At the DFT-r2SCAN level, Y3InS6 (No. 36) (-2.25% axial strain in the [100] direction) shows a hole effective mass m_h* harmonically averaged over directions of 0.626 m_0, an E_strain of 4.702 meV/atom and a uniaxial stress σ (positive in tension) of -2.801 GPa.
At the mBEEF level, Ti2Ag (No. 139) (under uniaxial strain of -2.25% in the [001] direction, other dimensions fixed) shows a computed energy band gap of 0.00 eV.
According to DFT-PBEsol, Ti3TaNb2GeSi2 (No. 38) has a mean atomic volume of 15.7 Å3/atom.
According to DFT-HSE06, Nb4V2Mo3 (No. 164) has a computed energy band gap of 0.00 eV.
According to DFT-HSE06, PbCd2SSe2 (P3m1) (on the lattice of PbGe2SSe2) has a computed energy band gap of 0.76 eV.
According to DFT-PBEsol, Zr4Hf5Ti3V4 (No. 107) has a DOS near E_F (about ±0.4 eV) of 1.660 states/eV per atom.
According to DD-RSH-CAM, CdZrN2 (No. 156) (lattice fixed to that of ZnZrN2) has a computed minimum direct energy gap of 3.296 eV.
At the PET-OMat-S (machine-learned potential) level, Pd5Au (No. 123) shows an elastic stiffness coefficient c44 of 60.34 GPa, a ν_H of 0.393, a v_L (polycrystal) of 3.997 km/s, a transverse elastic wave velocity in the polycrystal of 1.679 km/s and a Debye temperature (elastic) of 225.6 K.